Task: estimate the ωB97M-V/SMD//B3LYP-D4 with no outer waters result for aqueous [Cr(C6H4O2)(H2O)4]⁺ (octahedral, quartet, ligand bound by 2 phenolic O; ligand, in any protonation state: catecholate).
Answer: Wiberg bond order from Cr to the ligand's phenolic O 0.58, lowest Cr–OH2 Wiberg bond index 0.26 and Cr–H₂O Wiberg bond order (highest value) 0.31